Computed values

## clean Si(001)-(2×1) surface, band of the Si-H stretch of SiH2 bonded to Cl and Si (2 modes per cell) at the reacting site after the step SiH3Cl(g) → SiH2Cl* + H* (at the two atoms of one dimer (bare Si and bare Si)), computational cell 2.4 nm² in area
r²SCAN+rVV10 results
remark: not checked against measurements; this method's intensities are noisy on Si and Ge, and weak ones by twofold or more; the product may have lower forms
IR intensity per cell with the field normal to the surface: 33 km/mol

## Q³ α-cristobalite SiO2(101) surface (4.9 SiOH nm⁻²), band of the O-H stretch of weakly hydrogen-bonded OH bonded to Si (the lower in wavenumber of 2 such; one mode per cell) at the reacting site before the step Hf-O-H* + HfCl4 → Hf-O-HfCl3* + HCl (earlier: HfCl4 binds at O-H and loses Cl as HCl, then H2O replaces the grafted group's Cl with OH, releasing HCl (three times)), computational cell 1.6 nm² in area
PBEsol results
remark: not checked against measurements
IR intensity per cell with the field normal to the surface: 14 km/mol

## hydroxylated α-Al2O3(0001) (15.3 bridging OH/nm²), band of the symmetric Si-C stretch of CH3 bonded to Si (mixed with the skeletal bend at Al bonded to six O; one mode per cell) at the reacting site after the step O-H* + SiMe3Cl → O-SiMe3* + HCl, computational cell 1.4 nm² in area
r²SCAN+rVV10 results
remark: not checked against measurements; the product may have lower forms; less sure, as it couples to atoms that were held
IR intensity per cell with the field normal to the surface: 28 km/mol

## hydroxylated (-111) surface of monoclinic HfO2 with 2.3 terminal OH/nm² and 2.3 bridging OH/nm², band of the skeletal bend at C bonded to C and three F (mixed with the skeletal bend at C bonded to C and two O; the 3rd highest in wavenumber of 4 such; 3 modes per cell) at the reacting site after the step OH* + CF3COOH → O2CCF3* + H2O, computational cell 1.3 nm² in area
PBEsol results
remark: not checked against measurements; the product may have lower forms
IR intensity per cell with the field normal to the surface: 12 km/mol